alpha-quartz silica, Al substitutional on Si complexed with a B substitutional on Si (Al_Si–B_Si) by DFT (r2SCAN) => binding energy E_b for Al_Si^{-} + B_Si^{0} → (Al_Si-B_Si)^{-} (positive if bound) 0.55 eV, binding energy E_b for Al_Si^{-} + B_Si^{-} → (Al_Si-B_Si)^{2-} (positive if bound) -1.10 eV